Computed values

With PBEsol, we obtain for monoclinic Co₂Ir₃W (110) in #12 (5.1 Å thick) a surface energy γ of 3.27 J/m^2.
With SevenNet-0+D3(BJ) (machine-learned potential), we obtain for rhombohedral ordered Hg₀.₆Zn₀.₄Te (11-20) in #160 (6.7 Å thick) a surface energy γ of 0.32 J/m^2.
With LDA, we obtain for monoclinic SrCF (010) in #12 (8.1 Å thick) a surface energy γ of 0.89 J/m^2.
Calculations on monoclinic NiPtSb₄ (110) in #10 (9.5 Å thick) with PBEsol yield a surface energy γ of 0.75 J/m^2.
With MS0, we obtain for rhombohedral CrSrF₆ (11-20) in #166 (3.6 Å thick) (remark: doubtful: it includes the strain energy of another functional's geometry) a surface energy γ of 0.17 J/m^2.
With HISS, we obtain for orthorhombic Zn₂MgSe₂Te (100) in #44 (6.2 Å thick) (remark: doubtful: it includes the strain energy of another functional's geometry) a surface energy γ of 0.38 J/m^2.
With EAM (force field), we obtain for tetragonal Ag₄Pd₅Pt (110) in #123 (3.9 Å thick) a surface energy γ of 1.46 J/m^2.
Calculations on the (100) surface of Sr4Au2N in I4/mmm (12.6 Å film) with r²SCAN yield a surface energy γ of 0.49 J/m^2.
Calculations on orthorhombic Al₂Fe₃B₂ (110) in #65 (14.2 Å thick) with PBEsol yield a surface energy γ of 3.20 J/m^2.
With r²SCAN, we obtain for tetragonal NbZr₂HfN₄ (110) in #123 (11.2 Å thick) a surface energy γ of 1.50 J/m^2.
Calculations on the (100) surface of KFeAgF6 in C2 (8.8 Å film) with HSE06 yield a surface energy γ of 0.31 J/m^2.
Calculations on hexagonal Hf₄SbAsP₂ (11-20) in #187 (3.7 Å thick) with HSE06 (remark: doubtful: it includes the strain energy of another functional's geometry) yield a surface energy γ of 1.22 J/m^2.
Calculations on trigonal HfNbCSn (11-20) in #164 (6.5 Å thick) with PBEsol yield a surface energy γ of 2.32 J/m^2.
Calculations on orthorhombic Sc₃As₂S (010) in #71 (8.0 Å thick) with r²SCAN yield a surface energy γ of 0.71 J/m^2.
Calculations on the (111) surface of BaSr in Fd-3m (11.0 Å film) with r2SCAN+SOC yield a surface energy γ of 0.45 J/m^2.
Calculations on tetragonal NiLaSiN (100) in #129 (3.8 Å thick) with LDA (remark: doubtful: it includes the strain energy of another functional's geometry) yield a surface energy γ of 1.59 J/m^2.